Computed values

Calculations on Ga3LaSc2 (No. 123) with PBEsol (remark: without LO-TO splitting) yield a highest zone-center phonon frequency of 228 cm-1. Calculations on ScV3Ru4 (P4/mmm) with HSE06 yield a density of states within about 0.2 eV of the Fermi level of 0.699 states/eV per atom. Calculations on Br2Ca2O2Zn (No. 12) with MACE-MPA-0 (machine-learned potential) yield a formation energy of -2.27 eV/atom. Calculations on AgTi2As3 (P-4m2) with OFR2 yield a density of states within about 0.2 eV of the Fermi level of 0.492 states/eV per atom. Calculations on CuHfN2 (No. 141) with r2SCAN yield a lowest optical phonon at the zone centre (negative if imaginary) of 97.04 cm⁻¹. With MACE-MPA-0 (machine-learned potential), we obtain for Cd4OSe3 (No. 8) a transverse speed of sound in a polycrystal of 1.466 km/s and an elastic Debye temperature of 166.1 K. With r2SCAN, we obtain for Mn2AlSi (P4/mmm) (remark: doubtful: the run may have ended in a false, metastable or unconverged electronic or spin state) an elastic constant C11 of -88.01 GPa, an elastic constant C12 of -37.31 GPa, an elastic constant C13 of -45.56 GPa and an elastic constant C33 of 193.7 GPa. Calculations on CdGaPSe (No. 160) with r²SCAN+SOC yield a volume of 24.0 Å³/atom. Calculations on AlHfIrMg (No. 216) with HSE06 (remark: without LO-TO splitting) yield a highest zone-center phonon frequency of 335 cm-1. Calculations on MoPt3 (Pmmm) with r2SCAN yield a formation energy of -0.27 eV/atom. Calculations on SnPb3Se2Te2 (Fmm2) with PBEsol yield a volume of 30.9 Å³/atom. Calculations on ZrTiS4 (P-3m1) (-1.5% biaxial strain in the (0001) plane) with PBEsol0 yield a computed smallest direct gap of 1.897 eV.